Computed values

crystal  symmetry  method  result
Ti4Ir3Pd  Pmma  r²SCAN  mean Bader charge (Ti) 1.50 e; mean Bader charge (Ir) -1.65 e; mean Bader charge (Pd) -1.04 e
Ba6BiSb2Br3  C2/m  r²SCAN+rVV10  mean Bader charge (Ba) 1.35 e; mean Bader charge (Bi) -1.79 e; mean Bader charge (Sb) -1.84 e; mean Bader charge (Br) -0.88 e
Hf5N2  C2/c  r²SCAN  mean Bader charge (Hf) 0.80 e; mean Bader charge (N) -2.00 e
Ti2Se3  C2/c  r²SCAN  mean Bader charge (Ti) 1.60 e; mean Bader charge (Se) -1.06 e
CsSnVBr6  P312  r²SCAN+U+rVV10  mean Bader charge (Cs) 0.88 e; mean Bader charge (Sn) 1.38 e; mean Bader charge (V) 1.44 e; mean Bader charge (Br) -0.62 e
cubic perovskite KCdF3  -  r²SCAN  mean Bader charge (K) 0.92 e; mean Bader charge (Cd) 1.49 e; mean Bader charge (F) -0.80 e
K6BaO4  P6_3mc  r²SCAN  mean Bader charge (K) 0.78 e; mean Bader charge (Ba) 1.34 e; mean Bader charge (O) -1.50 e
Ag8SnSe6  Pmn2_1  r²SCAN  mean Bader charge (Ag) 0.30 e; mean Bader charge (Sn) 1.29 e; mean Bader charge (Se) -0.62 e
CaMg2Pd  Cmcm  r²SCAN  mean Bader charge (Ca) 1.32 e; mean Bader charge (Mg) 0.95 e; mean Bader charge (Pd) -3.23 e
Ba3Ce2UN6  C2/m  r²SCAN  mean Bader charge (Ba) 1.21 e; mean Bader charge (Ce) 1.95 e; mean Bader charge (U) 2.35 e; mean Bader charge (N) -1.65 e
ZrPdAl2  P4/mmm  r²SCAN  mean Bader charge (Zr) 0.78 e; mean Bader charge (Pd) -2.02 e; mean Bader charge (Al) 0.62 e
Sc2HfB6  P6/mmm  r²SCAN  mean Bader charge (Sc) 1.59 e; mean Bader charge (Hf) 1.69 e; mean Bader charge (B) -0.81 e
LiPbPO4  Pna2_1  r²SCAN  mean Bader charge (Li) 0.90 e; mean Bader charge (Pb) 1.49 e; mean Bader charge (P) 3.86 e; mean Bader charge (O) -1.56 e
C6H6N2O3  P-1  r²SCAN+rVV10  mean Bader charge (C) 0.87 e; mean Bader charge (H) 0.18 e; mean Bader charge (O) -1.22 e; mean Bader charge (N) -1.32 e
ScRh2Sb2  Pmmn  r²SCAN  mean Bader charge (Sc) 1.58 e; mean Bader charge (Rh) -0.88 e; mean Bader charge (Sb) 0.09 e
Ni2Pt5Cu2  C2/m  r²SCAN  mean Bader charge (Ni) 0.44 e; mean Bader charge (Pt) -0.32 e; mean Bader charge (Cu) 0.37 e